* cesium cadmium sulfide (Cs$_2$CdS$_2$) [Ibam, orthorhombic], -0.8% biaxial strain in the (010) plane: r2SCAN meta-GGA longest distance from Cs to its first shell of neighbours 4.130 Å, strain normal to the (010) plane 0.616 %
* lead telluride (PbTe) [P6$_3$/mmc, hexagonal], +1.6% uniaxial strain along [11-20]: HSE06 hybrid DFT mean transverse strain -0.485 %
* HfMoSi$_2$C$_4$ [P3m1, trigonal], -2% biaxial strain in the (0001) plane: r²SCAN+SOC (remark: doubtful: the average over energy may be far from the value at the Fermi level itself, and can even change the other way) density of states within about 0.2 eV of the Fermi level 0.390 states/eV per atom
* strontium tin fluoride (SrSnF$_6$) [R$\bar{3}$m, rhombohedral]: r2SCAN meta-GGA static dielectric constant 12.3
* MgMn$_3$STe$_3$ [Amm2, orthorhombic]: WC (remark: not the ground state) largest spin moment on one atom 4.286 μB
* cristobalite-type PNO [I2$_1$2$_1$2$_1$, orthorhombic], -0.8% uniaxial strain along [100]: DFT (PBEsol) volume 12.5 Å³ per atom
* intermetallic AgYSn$_2$ [P4/mmm, tetragonal], on the lattice of MgYSn2: r2SCAN meta-GGA density of states within about 0.2 eV of the Fermi level 0.431 states/eV per atom
* intermetallic V$_2$Ru$_3$Zn [P4/mmm, tetragonal], -2.4% uniaxial strain along [001]: HSE06 hybrid DFT theoretical band gap 0.00 eV
* HfNbSi$_2$As$_2$ [P4mm, tetragonal]: HSE06 hybrid DFT density of states within about 0.2 eV of the Fermi level 0.197 states/eV per atom
* Ca$_2$Fe$_4$B$_4$ON [Cmmm, orthorhombic]: r2SCAN meta-GGA magnetic moment 0.48 μB per atom
* magnesium zinc oxide (Mg$_2$ZnO$_3$) [Immm, orthorhombic], +0.8% uniaxial strain along [001]: PET-OMat-S (machine-learned potential) volume 9.9 Å³ per atom
* Nb₃WCN₂ [Imm2]: r2SCAN meta-GGA density 10.11 g/cm³, mean distance to the nearest neighbour 2.148 Å, lattice constant a 4.380 Å, lattice constant b 4.401 Å, lattice constant c 8.565 Å, mean distance from the W site to its 4 nearest neighbours 2.154 Å